Formula; Symmetry; System; Functional; Density of states at the Fermi level [states/eV per atom]; Fermi velocity averaged over the Fermi surface [10⁵ m/s]; ΔE vs. the undeformed cell [meV atom⁻¹]; Axial stress under uniaxial loading (tensile positive) [GPa]
SnGe; #119; under uniaxial strain of +1% in the [110] direction; r²SCAN; 0.411; 13.13; 0.810; 1.188